First-principles data

| Crystal | Symmetry | Case | Functional | Remark | Result |
|---|---|---|---|---|---|
| zinc-blende AlP | F-43m | +1.6% biaxial strain in the (001) plane, other dimensions held | r2SCAN meta-GGA | - | hole conductivity effective mass (directional harmonic mean) 0.418 m_e; strain-induced change in total energy 6.522 meV atom⁻¹; mean biaxial stress (tension positive) 3.095 GPa |
| InS | - | sheet, +0.75% uniaxial strain in its plane, at right angles to a shortest lattice vector | GGA-PBE | doubtful | hole conductivity effective mass (directional harmonic mean) 3.510 m_e |
| ordered Sn0.125Ge0.875Se | No. 8 | +2.4% equibiaxial strain in (001) | r²SCAN+rVV10 | - | hole conductivity effective mass (directional harmonic mean) 1.553 m_e; strain-induced change in total energy 7.444 meV atom⁻¹; mean biaxial stress (tension positive) 1.916 GPa |
| HfSiO4 | C2 | at 4 GPa | optB86b-vdW | - | hole conductivity effective mass (directional harmonic mean) 2.957 m_e |